Within DFT (PBEsol), Cd2Hg3STe4 [Cm] (remark: without LO-TO splitting) is found to have a highest optical phonon frequency at Γ of 256 1/cm.

Nb2IrCo3 [R-3m] (on the lattice of Zr2IrCo3) was studied in PET-OMat-S (machine-learned potential) (remark: without LO-TO splitting), where its highest optical phonon frequency at Γ equals 286 1/cm.

Within hybrid DFT (HSE06), Sc3As2S [Immm] (at 20 GPa) (remark: without LO-TO splitting) is found to have a highest optical phonon frequency at Γ of 380 1/cm.

Within r2SCAN+D3(BJ)-ATM, KAuF6 [R-3] (remark: without LO-TO splitting) is found to have a highest optical phonon frequency at Γ of 625 1/cm.

lanthanum lutetium oxide [P-6m2] was studied in SevenNet-l3i5 (machine-learned potential) (remark: without LO-TO splitting), where its highest optical phonon frequency at Γ equals 636 1/cm.

Within Stillinger-Weber (force field), HgZnSe2 [Cm] (at 4 GPa) (remark: without LO-TO splitting) is found to have a highest optical phonon frequency at Γ of 338 1/cm.

Within DFT (r2SCAN), WCo8 [I4/mmm] (remark: doubtful; without LO-TO splitting) is found to have a highest optical phonon frequency at Γ of 274 1/cm.

In2Ga3As4Bi [I-4m2] was studied in DFT (r2SCAN) (remark: without LO-TO splitting), where its highest optical phonon frequency at Γ equals 253 1/cm.